Within VASP (PBEsol, Makov-Payne), Sn in Al28Ga20N48 at +2% strain is found to have a (+/−) level depth of -0.302 eV, a correlation energy (U) of 0.695 eV and a Franck-Condon ionization energy of 0.853 eV.